DFT results

We ran r²SCAN on a Sc_Zr center in HfZrN₂ (hafnium zirconium nitride) (space group P6̄m2) (on 1 of 9 sublattice sites) and found that its density of states within about 0.4 eV of the Fermi energy is 0.239 states/eV per atom.
We ran LDA on a two-dimensional crystal of Mo1 S1 Te1 (space group Cm) (2 ML) (remark: doubtful) and found that its ionization potential is 4.76 eV.